DFT results

When an O atom (of a hydroxyl; neighbours In at 2.20 Å (which has 5 O), In at 2.23 Å (6 O), In at 2.25 Å (6 O); H at 1.012 Å; 1.01 Å from the defect) at an O vacancy holding two H (charge +2; as one H on metal and a hydroxyl; the missing O was bonded to 4 In; nearest metals In at 2.1 Å, In at 2.2 Å, In at 2.3 Å, In at 2.6 Å and In at 3.6 Å) in a-InGaO (In:Ga = 2:1) is calculated with r2SCAN ΔSCF (remark: a learned potential made the glass; without the cell's charged background, about 0.2 eV higher per unit of positive charge), the O 1s core-level shift (CLS) from the mean O binding energy in the pristine film is 1.40 eV.